| Formula | Case | Method | Remark | Result |
|---|---|---|---|---|
| reaction of SiF4 with CH3OH to form SiF3OCH3 and HF in the gas phase | - | ωB97X-D3(BJ) | - | ΔSr(T = 298 K, P = 1 bar) 2.7 J/(mol K); zero-point vibrational energy contribution to the heat of reaction -5.6 kJ mol⁻¹ |
| Ba-doped polar orthorhombic HfO2 (Pca2₁) with Ba on 3.12% of cation sites and charge-compensating vacancies on 1.56% of O sites | Hf31BaO63 SQS (one configuration), (001) film strained biaxially by -1%, collective polarization reversal, anions crossing the cation planes, Pbcm-mediated | DFT-PBEsol | not checked against measurements | transition-state energy for polarization switching, relative to the initial polar state 151.6 meV per formula unit; ΔE between final and initial polarization states, E_final − E_initial, with dopants kept on their original sites -0.1 meV per formula unit; ½ΔP on switching, c-axis component 64.1 μC/cm2 |
| hydroxylated β-Ga2O3(010), with 5.8 terminal OH and 5.8 bridging OH per nm² | reaction O-H* + ZnMe2 → O-ZnMe* + CH4 (first ligand exchange), 1.37 nm² cell | transition-state theory on HSE06-D3(BJ)//r²SCAN+rVV10 | r2SCAN+rVV10 missed its lab check on barriers | log rate (base 10, s⁻¹ per free site) with the gas at 1 Torr as the initial state, at 400 °C 4.6; log k (base 10, s⁻¹) referenced to the adsorbed state, T = 100 °C 9.3; log k (base 10, s⁻¹) referenced to the adsorbed state, T = 200 °C 10.1; log k (base 10, s⁻¹) referenced to the adsorbed state, T = 300 °C 10.6; log k (base 10, s⁻¹) referenced to the adsorbed state, T = 400 °C 11.0 |
| β-silicon nitride | Zn incorporated on the Si sublattice (ZnSi), charge -1, spin 1/2, about Cs symmetry, nucleus: Zn with 4 N at 1.91 to 1.99 Å, part of the defect, 1.99 Å from the atom with the most spin | DD-PBE0 on HSE06 geometries | the isotropic part lacks core polarization | ⁶⁷Zn Fermi contact parameter a -12.7 MHz; b(⁶⁷Zn) (hyperfine convention A∥ = a + 2b) -1.84 MHz |